| Crystal | Symmetry | Case | Theory | Remark | Result |
|---|---|---|---|---|---|
| monoclinic HfO2 | P21/c | Pb on Hf's site, charge 0, atom: O with 3 Hf at 2.17 to 2.23 Å and 1 Pb at 2.18 Å, 2.2 Å from the defect | HSE06 ΔSCF on r2SCAN geometries | such values missed their lab check | O 1s core-level shift relative to the same site in the perfect crystal 0.04 eV; O 1s core-level binding energy shift relative to the average over O sites in the perfect crystal 0.30 eV |
| diamond cubic Si | Fd-3m | oxygen at a substitutional site, neutral, O relaxed off the site, like an interstitial beside a vacancy, 1e20 defects/cm³, 300 K, relaxation-time approximation | r2SCAN + T-matrix and Boltzmann transport | this method missed its lab check | frequency at which the cumulative κL reaches 50% of its total 1.4 THz; MFP below which phonons contribute 50% of the lattice thermal conductivity 620 nm |
| reaction MoOCl4(g) + 4/3 Al(CH3)3(g) → Mo(s) + 4/3 AlCl3(g) + CO(g) + 3/2 H2(g) + 3 CH3(g) | - | - | ωB97M-V with measured sublimation enthalpies | this method missed its lab check | enthalpy of reaction at 298 K 1.49 eV |
| amorphous SiO₂ surface with a coverage of 4.1 OH/nm² | - | etch step (*O)3Si(OH) + H2O(g) + H2O(g) → (*O)2Si(OH)2 + *OH + H2O(g) (H2O breaking the Si-O back bond, with a second H2O as the proton's relay), at the Si that starts bonded to O at 1.60, O at 1.63, O at 1.64 and O at 1.64 Å, whose 1.64 Å bond breaks, 1.45 nm² cell | HSE06-D3(BJ)//r2SCAN+rVV10 | not checked against measurements; one patch of a glass that a learned potential made; one site of one small amorphous model; the surface is metastable, as it has a lower form | E_coads (both molecules before reaction, negative when bound) -1.35 eV; E_rxn (non-interacting products minus non-interacting reactants) -0.46 eV; reaction energy ΔE at the most favourable site found (isolated reactants to isolated products) -1.18 eV; reaction energy from separated reactants to adsorbed products -0.86 eV |
| amorphous InGaZnO₄ with a low mass density of 4.75 g cm⁻³ | - | O atom (bonded to 2 Ga and 1 Zn at 1.83 to 1.94 Å), defect-free, quenched sample 3 | DFT-r2SCAN | such values missed their lab check; a learned potential made the glass | ¹⁷O quadrupolar coupling constant C_Q 4.54 MHz; electric field gradient asymmetry parameter 0.74 |
| Mg5Tl2 | Ibam | r2SCAN structure, axes c < a < b | DFT-r2SCAN | - | Sharvin conductance per unit area through the (111) plane 0.458 ×10¹⁵ S/m² |
| Si on the Al site at the (112)[1-10] symmetric tilt grain boundary in θ-CuAl₂ | - | one solute atom per 0.83 nm² | RPBE | not checked against measurements; the fracture surfaces are metastable | ΔW_sep per solute atom (Rice-Wang), as-cleaved solute site, negative for embrittlement -0.25 eV |
| amorphous In-Ga-Zn oxide (In:Ga:Zn = 1:3:6) | - | Zn atom (bonded to 4 O; to 5 O without the defect; 2.44 Å from the defect) at interstitial H (charge -1; as a hydroxyl; nearest metals Zn at 2.3 Å, Zn at 2.4 Å, Ga at 2.4 Å, Zn at 2.7 Å and Zn at 2.9 Å) | HSE06 on r2SCAN geometries | such values missed their lab check; a learned potential made the glass; metals trap two of the electrons, and in HSE06 such forms are almost never as stable as charge +1 | electric quadrupole interaction constant C_Q(⁶⁷Zn) -21.6 MHz |